Calculated properties

With r2SCAN, we obtain for the (0001) face of manganese platinum antimonide (MnPt$_{3}$Sb$_{8}$) (R$\bar{3}$) (7.4 Å slab) (remark: not the ground state; doubtful: it includes the strain energy of another functional's geometry) a surface energy of 1.07 J/m^2.

Calculations on the (100) face of LaAu$_{2}$Zn$_{2}$ intermetallic (I4/mmm) (6.1 Å slab) with r2SCAN+SOC (remark: doubtful: it includes the strain energy of another functional's geometry) yield a surface energy of 1.14 J/m^2.

With r2SCAN, we obtain for Co substituting for Pt in Fe2Pt (Fd-3m) (1 in 8) a unit-cell parameter a of 6.756 Å, an average distance from the dopant site to its 16 nearest neighbors of 2.809 Å and a ΔV/V (per-atom volumes) of -0.957 %.

Calculations on a zirconium substitutional on hafnium (Zr$_{Hf}$) (site 3 of 4) in hafnium tantalum niobium nitride (Hf$_{4}$TaNb$_{3}$N$_{8}$) (Pm) (1 in every 8 substituted) with r2SCAN+rVV10+SOC (remark: doubtful: it includes the strain energy of another functional's geometry) yield a substitution energy of -0.04 eV.

With PBEsol, we obtain for Fe substituting for Mo (site 2 of 2) in MoN (P63/mmc) (1 in 16) a substitution energy of 1.21 eV.

Calculations on C1 Hf1 S1 Zr1 (R3m) with r2SCAN yield an atomic volume of 15.2 Å³ per atom.

With PBEsol+DMFT, we obtain for WRhPt$_{14}$ intermetallic (P4/mmm) a maximum long-time d-shell magnetic moment in the paramagnetic phase of 0.243 μ_B and a maximum equal-time d-shell moment of 1.284 μ_B.

With r2SCAN, we obtain for the (110) surface of MnRuNiAl (F-43m) (6.2 Å film) a WF of 4.58 eV.